Calculations on an interfacial O-vacancy–NH complex at the orthorhombic HfO2(100)/amorphous SiO2 interface (in orthorhombic HfO2, 0.3 Å from interface 1) with HISS (remark: one site in one model; a metastable level in HSE06; the passivant doesn't stay bonded at the defect; a nearby site is lower; a lower state of another sort isn't counted; includes a wider rearrangement of the stack; its depth differs with its charge; the same calculation in HSE06 missed its lab check) yield a thermodynamic transition level (+3/+2) with respect to the valence band maximum of orthorhombic HfO2 of 2.75 eV.